{"formula": "O vacancy–N complex in the interface region of SiO₂ on Si(001), model no. 3", "case": "0.4 Å into the amorphous SiO2 from interface 1", "xc": "r²SCAN", "remark": "one site in one model; one charge is only metastable; the defect moves or rebonds away from this site; its rebonding leaves an atom further out short of a bond; the same calculation in HSE06 missed its lab check", "Fermi energy relative to the Si VBM at which charge states 0 and -1 are equally stable [eV]": 1.07}